| crystal | space group | theory | mean Rb Bader volume [Å³] | mean K Bader volume [Å³] | mean S Bader volume [Å³] |
|---|---|---|---|---|---|
| RbKS2 | P-62m | r2SCAN+rVV10 | 29.3 | 22.6 | 35.9 |